Simulation summary

Crystal & Space group & System & Theory & Remark & Result \\
\hline
monoclinic HfO$_{2}$ & - & Si substitutional on Hf complexed with a La substitutional on Hf (Si$_{\mathrm{Hf}}$–La$_{\mathrm{Hf}}$), charge 0, spin 1/2, about C1 symmetry, nucleus: La with 7 O at 2.22 to 2.60 Å, part of the defect, 4.41 Å from the atom with the most spin & r²SCAN on HSE06 geometries & a lower, rearranged state exists & integrated spin magnetization in the atom's Voronoi volume 0.006 electrons \\
hexagonal La2O3 & P-3m1 & Hf on La's site next to interstitial H, charge -1, spin 1/2, about Cs symmetry, nucleus: La with 7 O at 2.36 to 2.84 Å, 3.86 Å from the atom with the most spin & HSE06 hybrid DFT & a lower, rearranged state exists; the cell is far too small for this state & integrated spin magnetization in the atom's Voronoi volume 0.061 electrons; p-orbital spin population in the atom's PAW sphere 0.002 electrons; d-projected spin magnetization within the atom's PAW sphere 0.024 electrons; atomic f spin population ρ$_{f}$ (PAW sphere) 0.008 electrons \\
4H-SiC & - & vanadium substitutional on Si complexed with a Be substitutional on Si, 4H polytype, charge -2, spin 1/2, on the hexagonal site of Si and the quasi-cubic site of Si, about Cs symmetry, nucleus: C with 2 Si at 1.83 Å, 1 V at 1.85 Å and 1 Be at 1.96 Å, 1.85 Å from the atom with the most spin & r²SCAN on HSE06 geometries & - & integrated spin magnetization in the atom's Voronoi volume -0.065 electrons \\
diamond cubic Si & No. 227 & substitutional Te dopant complexed with a substitutional Bi dopant (Te$_{\mathrm{Si}}$–Bi$_{\mathrm{Si}}$), charge 0, spin 1/2, about C3v symmetry, nucleus: Si with 4 Si at 2.36 Å, 4.48 Å from the atom with the most spin, mean of 3 alike, the lower in isotropic coupling's size of 2 such & DD-PBE0 on HSE06 geometries & probably depends on the cell's size & integrated spin magnetization in the atom's Voronoi volume 0.002 electrons \\
wurtzite GaN & P63mc & Ca on Ga's site next to interstitial F, charge -1, spin 1/2, about C1 symmetry, nucleus: F with 3 Ga at 2.00 to 2.19 Å, 1 Ca at 2.19 Å and 1 N at 2.25 Å, part of the defect, 2.25 Å from the atom with the most spin & r²SCAN on HSE06 geometries & - & integrated spin magnetization in the atom's Voronoi volume 0.040 electrons \\
diamond-cubic Ge & Fd-3m & Pt on Ge's site, at the measured lattice, charge +1, spin 1/2, about C3v symmetry, nucleus: Pt with 4 Ge at 2.41 Å, part of the defect and with the most spin & DD-PBE0 on HSE06 geometries & sensitive to the k-mesh & integrated spin magnetization in the atom's Voronoi volume 0.216 electrons \\
hafnium zirconium oxide (HfZrO$_{4}$) & No. 7 & Ta substitutional on Hf (Ta$_{\mathrm{Hf}}$), polar orthorhombic phase, Hf and Zr in alternate (001) planes, charge -1, spin 1, about C1 symmetry, nucleus: Ta with 7 O at 2.11 to 2.30 Å, part of the defect and with the most spin & PBEsol on HSE06 geometries & - & integrated spin magnetization in the atom's Voronoi volume 1.026 electrons \\
α-Al2O3 & R-3c & C on O's site next to Y on Al's site, charge +3, spin 1/2, about C1 symmetry, nucleus: O with 4 Al at 1.84 to 1.96 Å, 2.52 Å from the atom with the most spin & r²SCAN on HSE06 geometries & - & integrated spin magnetization in the atom's Voronoi volume 0.036 electrons \\